Simulation summary

reactant complex of the gas-phase abstraction Rh(Me-amd)(CO)2 + Cl → Rh(CH3NC(CH2)NCH3)(CO)2 + HCl, doublet; Me-amd: N,N'-dimethylacetamidinate | ωB97X-D3(BJ) | C-H distance (bond that the reaction breaks) 1.10 Å | C-H Mayer bond order (bond that the reaction breaks) 0.93 | Cl-H distance (bond that the reaction forms) 3.33 Å | Cl-H Mayer bond order (bond that the reaction forms) 0.00
the reaction Mo((CH3)3CNH)((CH3)3CN)N* → Mo((CH3)3CN)N* + (CH3)3CNH* on Mo/N-terminated β-Mo2N(001) | RPBE//rev-vdW-DF2 | activation barrier from the adsorbed reactant 1.15 eV
W(110) with one top-layer W atom replaced by Zr | RPBE on rescaled rev-vdW-DF2 geometries (remark: the same calculation in rev-vdW-DF2 missed its lab check on pure metals) | substitution energy (Zr taken from solid Zr, W returned to solid W) -1.12 eV | segregation energy (from the like site 4.4 Å deep, negative if this site is favored) -1.13 eV
cyclo[CH(O)CHCH2CH2CHCH] adsorbed on Ir(100) | r2SCAN+rVV10//rev-vdW-DF2 (remark: the same calculation in rev-vdW-DF2 missed its lab check) | formation energy (against H2O(g), CH4(g) and H2(g)) 4.71 eV
Si-terminated (021) surface of C49-TiSi2 containing one Rh-on-Ti point defect at a depth of 4.2 Å, axes a < c < b | BEEF-vdW on rescaled rev-vdW-DF2 geometries (remark: the same calculation in rev-vdW-DF2 missed its lab check on pure metals; the real surface would probably be partly covered by its own adatoms) | substitution energy (Rh taken from solid Rh, Ti returned to solid Ti) 1.71 eV | segregation energy (from the like site 4.5 Å deep, negative if this site is favored) 0.03 eV
w-AlN, Zn_Al–Zn_Al center, in its lowest form at each charge | DFT (r2SCAN) (remark: not checked against measurements) | transition level above valence band (0/-1) 0.45 eV | pressure coefficient of the transition level's height above the valence band (0/-1) 3 meV/GPa | pressure coefficient of the transition level's depth below the conduction band (0/-1) 39 meV/GPa
sinoite (Si2N2O), P_Si–P_Si center, charge +1, spin 1/2, about C1 symmetry, nucleus: Si with 1 O at 1.61 Å and 3 N at 1.71 to 1.75 Å, 3.01 Å from the atom with the most spin | r2SCAN on HSE06 geometries (remark: this charge is never the stable one) | net spin on the atom (in its Voronoi cell) 0.009 electrons
Ga single atom on defective free-standing 1H-WSe2 monolayer with a four-atom vacancy (1 W + 3 neighbouring Se) cut from the upper side | HSE06+rVV10 on r2SCAN+rVV10 geometries (remark: the same calculation in r2SCAN+rVV10 missed its lab check) | binding energy (at its deepest site, against the free atom, positive if bound) 3.30 eV | energy relative to the free atom (at the transition state for passing through) -2.36 eV | energy relative to an adatom on the pristine sheet (at its deepest site) -2.37 eV | energy relative to an adatom on the pristine sheet (at the transition state for passing through) -1.43 eV
1 ML H(fcc)/Ru(0001), N atom (in C8H23N2Si; bonded to H, 2 C and Si) of reacted SiH2(NEt2)2 (turned into C8H23N2Si (with H from the slab, on Ru)), coverage 0.63 per nm² | r2SCAN on r2SCAN+rVV10 geometries (remark: other products may be lower) | Bader charge of N (ground state) -1.32 e | Bader charge of N (with the core hole, counting its charge) -1.29 e | adsorbate's gain of Bader electrons with the core hole (which overstates the charge transfer) 0.54
aqueous species InCl2(H2O)–NHIn(OH)2(H2O), before any attack on the bond shown by the dash | B3LYP-D4/C-PCM | In-N distance (bond to the leaving group) 2.165 Å
hexagonal GaN, P_N–F_N center, charge +1, spin 1/2, about C1 symmetry | hybrid DFT (HSE06) (remark: this charge is never the stable one) | net spin on all the F atoms 0.11 electrons | net spin on all the Ga atoms 0.55 electrons | net spin on all the N atoms 0.32 electrons | net spin on all the P atoms 0.03 electrons
a shorted capacitor of wurtzite AlN (0001) between Pt(111) electrodes, 8 cation planes thick, fcc Pt strained to fit the film, single domain, with 1/3 F added for each outermost cation at its top interface, polarized away from the top interface, planes counted from the interface that the polarization points away from | r2SCAN+rVV10 (remark: not checked against measurements; an interface reacted) | mean cation Bader charge in cation plane 1 2.41 e | mean cation Bader charge in cation plane 2 2.40 e | mean cation Bader charge in cation plane 3 2.40 e | mean cation Bader charge in cation plane 4 2.40 e | mean cation Bader charge in cation plane 5 2.40 e | mean cation Bader charge in cation plane 6 2.40 e